Calculated properties

According to r2SCAN, hexagonal BS$_{3}$Tm in P6$_{3}$/m (remark: 4f moments left out) has a magnetization M of 0.0 μB per atom.

At the HSE06 level, orthorhombic As$_{2}$U in Cmmm shows a magnetization M of 0.7 μB per atom.

At the r2SCAN level, cubic InRh$_{2}$Ta in Fm-3m shows a magnetization M of 0.0 μB per atom.

According to r2SCAN+rVV10, monoclinic Cl$_{7}$TeW in C2/m has a magnetization M of 0.0 μB per atom.

According to r2SCAN, orthorhombic MgO$_{4}$Sc$_{2}$ in Cmcm has a magnetization M of 0.0 μB per atom.

According to r2SCAN+rVV10, rhombohedral As$_{2}$Ca$_{3}$ in R-3c has a magnetization M of 0.0 μB per atom.

According to PBE, orthorhombic B$_{3}$Ir$_{4}$Zn in Amm2 has a magnetization M of 0.0 μB per atom.

According to r2SCAN+U, tetragonal Cs$_{7}$F$_{11}$V$_{2}$ in I4/mmm has a magnetization M of 0.0 μB per atom.

At the HSEsol level, tetragonal ordered AlAs$_{0.25}$P$_{0.75}$ in I-42m shows a magnetization M of 0.0 μB per atom.

At the PBE level, monoclinic HfNiO$_{8}$Ta$_{2}$ in Cm shows a magnetization M of 0.0 μB per atom.

At the r2SCAN level, ScAg4 in I4/m shows a magnetization M of 0.0 μB per atom.

At the r2SCAN level, tetragonal Ba$_{2}$GeMn$_{4}$P$_{3}$ in P4/mmm shows a magnetization M of 0.0 μB per atom.

According to HSE06, rhombohedral AlLiS$_{2}$ in R-3m has a magnetization M of 0.0 μB per atom.

At the HSE06 level, tetragonal Na$_{2}$S$_{2}$Zn in P4$_{2}$/mcm shows a magnetization M of 0.0 μB per atom.

At the r2SCAN+rVV10 level, NaLiIn2Po4 in I-4 shows a magnetization M of 0.0 μB per atom.

According to r2SCAN+U, MnFe2TiO6 in R3 has a magnetization M of 0.5 μB per atom.

According to r2SCAN, NaSi2N3 in Cmc21 has a magnetization M of 0.0 μB per atom.

According to r2SCAN, tetragonal Co$_{2}$NiS$_{4}$Si in I-42m (remark: the magnetic order is undecided) has a magnetization M of 0.8 μB per atom.

At the r2SCAN+U+rVV10 level, rhombohedral Ge$_{3}$Mn$_{2}$O$_{8}$ in R-3m shows a magnetization M of 0.0 μB per atom.

According to HSE06, rhombohedral Li$_{4}$O$_{4}$Si in R3m has a magnetization M of 0.0 μB per atom.

At the r2SCAN level, hexagonal C$_{2}$PTaV$_{2}$ in P6$_{3}$/mmc shows a magnetization M of 0.0 μB per atom.

According to r2SCAN, orthorhombic MoOsRe in Amm2 has a magnetization M of 0.0 μB per atom.

According to r2SCAN, tetragonal InTh in P4/mmm has a magnetization M of 0.0 μB per atom.

At the PBEsol level, monoclinic RbSTl in C2/m shows a magnetization M of 0.0 μB per atom.